DFT results

| compound | space group | system | method | result |
|---|---|---|---|---|
| As2O7SrTl2 | R-3m, #166 | - | r2SCAN | magnetic moment 0.00 Bohr magnetons per atom |
| CuAuGeSe3 | Cc | - | r2SCAN+rVV10 | formation energy per atom -0.15 eV per atom |
| Gd3O24Y13 | P1, #1 | (111) surface plane | r2SCAN | surface energy γ 1.07 J/m^2 |
| AgGaS2 | R-3m, #166 | (11-26) surface plane | PBEsol | surface energy γ 0.25 J/m^2 |
| AmLa5PuTh8 | P3m1, #156 | - | r2SCAN | magnetic moment 0.00 Bohr magnetons per atom |
| HgInSe | R-3m, #166 | - | r2SCAN+rVV10 | formation energy per atom -0.36 eV per atom |
| Rh4SbTe3 | P1, #1 | - | r2SCAN | bulk elastic modulus 112 GPa |
| La2MoO6 | Ccce, #68 | - | r2SCAN | formation energy per atom -3.18 eV per atom |
| As2Be2Mn2Te10Zn9 | P3m1, #156 | - | HSE06 | calculated bandgap 0.11 eV |
| Be4MnO5 | R3m, #160 | - | r2SCAN+U | maximum magnetic moment on an individual atom 3.58 μB; J_s 0.00 T; energy advantage of parallel spin alignment over the best alternative arrangement -555 meV per magnetic atom |
| Mg4O7V3 | I4/mmm, #139 | - | r2SCAN+U | spin-spiral energy gain over the lowest collinear state 0.0 meV per magnetic atom; departure from collinearity between the closest mutually rotated neighbouring moments in the spiral 0.00 °; spin-spiral rotation angle per unit length 0 ° per nm |
| Mn3O4Zn | P-43m, #215 | - | r2SCAN+U | energy gain of the lowest magnetic state found (collinear or noncollinear) over the trial's own order 12.8 meV per magnetic atom; frozen-geometry noncollinear (NCL) energy gain 15.6 meV per magnetic atom; angle between the nearest non-collinear spins 120 °; E(lowest collinear) − E(noncollinear) 12.8 meV per magnetic atom; noncoplanar stabilization energy relative to the most stable coplanar or collinear spin configuration 0.0 meV per magnetic atom; E_FM − E_min (minimum over collinear and non-collinear orders) 143 meV per magnetic atom |
| As4Ca3La2 | Cmcm, #63 | NSP calculation | r2SCAN | density ρ 4.48 g/cm^3; atomisation energy per atom 4.29 eV per atom; density of states at the Fermi energy 0.033 per eV per atom |
| F6FeLa | C2/m, #12 | - | r2SCAN+U | maximum magnetic moment on an individual atom 4.05 μB; J_s 0.00 T; energy advantage of parallel spin alignment over the best alternative arrangement -83.8 meV per magnetic atom |
| ZrB4 | P4/mbm | - | r2SCAN | formation energy per atom -0.41 eV per atom |
| AlB3Ga2 | P-1, #2 | - | r2SCAN | density ρ 4.33 g/cm^3; ΔE vs. competing phases 93 meV per atom; atomisation energy per atom 4.59 eV per atom; density of states at the Fermi energy 0.21 per eV per atom |